Computed values

At the r2SCAN+U level, TiNb3O6 (R-3) shows a formation energy from the elements of -2.8 eV per atom.
According to r2SCAN+rVV10, YZn3GaBi4 (Pm) has an average volume per atom of 26 A^3/atom.
According to HSEsol, Ge5Si3O16 (Cmmm) has a magnetic moment per atom of 0.0 μB per atom.
According to DFT-HSE06, (NO2)Zr6(SO4)5F15 (P1) has a calculated minimum direct energy gap of 3.42 eV and a calculated band gap with SOC of 3.41 eV.
According to DFT-r2SCAN, a (331)-oriented surface of ScIr6SnB (F-43m) has an E_surf of 2.5 J m-2.
At the DFT-r2SCAN level, Mg2Sb2O7 (P-1) shows a magnetic moment per atom of 0.0 μB per atom.
According to DFT-PBEsol, Mn6GaGe (I-4m2) has a density ρ of 8.24 g/cc, an energy above the convex hull of competing phases of 92 meV/atom and a Fermi-level density of states of 0.76 per eV per atom.
According to r2SCAN+U, Gd4MgMnCr2O12 (P-1) has a calculated minimum direct energy gap of 0.83 eV.
At the DFT-r2SCAN level, Rb3Ti4F16 (P-4m2) shows an average volume per atom of 17 A^3/atom.
At the r2SCAN+U level, HgNiO2 (P63/mmc) shows a calculated electronic band gap of 1.1 eV.
At the r2SCAN+rVV10 level, MgTi3Se6 (P-31m) (remark: the magnetic order is undecided) shows a magnetic moment per atom of 0.2 μB per atom.
At the r2SCAN+rVV10 level, Cu4OI2 (Ccce) shows a magnetic moment per atom of 0.0 μB per atom.